Calculated properties

At the HSE06-D3(BJ)//r2SCAN+rVV10 level, the reaction GeH3SiH3(g) → GeH3* + SiH3* (dissociative adsorption) at two bonded surface atoms (bare Si and bare Si) on otherwise H-covered Si(110) (1.25 nm² cell) (remark: r2SCAN+rVV10 missed its lab check on barriers; a lower path may exist) shows an E$_a$ (from the adsorbed state) of 0.70 eV, a transition-state energy relative to the separated reactants of 0.00 eV, a reverse activation energy of 2.77 eV and an overall ΔE‡ (greatest rise from any state to any that follows it) of 0.70 eV. At the rev-vdW-DF2//r2SCAN+rVV10 level, the reaction Mo(PhEt)(PhEt·H)* + H2 → Mo(PhEt·H)(H2)* + PhEt (with the co-reactant's H-H bond parted) on amorphous SiO2 with 4.1 OH per nm², carrying the product of O-H* + Mo(PhEt)2 → O-Mo(PhEt)(PhEt·H)* (1.45 nm² cell) (remark: not checked against measurements; a lower path may exist; one patch of a glass that a learned potential made; the precursor's own reaction is doubtful; the slab has a lower form) shows an E$_a$ from the adsorbed state of 1.08 eV and a transition-state energy relative to the separated reactants of 1.01 eV.